Simulation summary

r²SCAN predicts that orthorhombic CaFeAl2 intermetallic [Cmcm] has a volume of 19.5 Å³/atom.
r²SCAN gives ScVIr5SnB2 [Pmc21] a density of 14.41 g/cm³, an energy above competing phases of 116 meV/atom, a cohesive energy of 6.56 eV/atom and a states at Fermi level of 0.21 per eV per atom.